First-principles data

orthorhombic W2K4OCl10 (Fmmm) / r2SCAN meta-GGA / DOS within ~0.4 eV of E_F: 0.619 states/eV per atom
hexagonal AlTaTi(10-10) surface (P6_3/mmc), 11.8 Å slab / SCAN+rVV10 / WF: 4.0 eV
tetragonal CuPt2Ti (P4/mmm) / EAM (force field) / average volume per atom: 15 Å3/atom
NbWS4 (P1), neutral Nb vacancy, 36-atom cell / r2SCAN meta-GGA / DOS within ~0.4 eV of E_F: 0.484 states/eV per atom